DFT results

According to HSE12s, Sc₂Pd₂AgAu [Amm2, no. 38] has a mean density of states in a window of roughly ±0.2 eV centred on E_F of 0.485 states/eV per atom.

At the DFT (r2SCAN) level, CoNiAg [Imm2, no. 44] (in the CoNiCu lattice) shows a mean density of states in a window of roughly ±0.2 eV centred on E_F of 0.878 states/eV per atom, an average Fermi velocity of 3.179 10⁵ m/s, a spin polarization near E_F of -72.12 % and a max. atomic spin moment m_s of 1.886 μ_B.

According to HSE12, CaMg₂Pt₃ [P4/mmm, no. 123] has a mean density of states in a window of roughly ±0.2 eV centred on E_F of 0.226 states/eV per atom.

According to WC, ordered CaCuSi₀.₅Ge₀.₅ [P6̄m2, no. 187] has a mean density of states in a window of roughly ±0.2 eV centred on E_F of 0.796 states/eV per atom.